Computed values

crystal; space group; method; electron effective mass [electron masses]
UPCl10; P-1; r²SCAN+rVV10; 7.60
Fr2TlYF6; Fm-3m, cubic; DFT-r2SCAN; 0.75
Li3NiIn2O6; C2/m, monoclinic; r²SCAN+U; 3.90
Rb3Ac2US6; C2/m, monoclinic; r²SCAN+rVV10; 0.53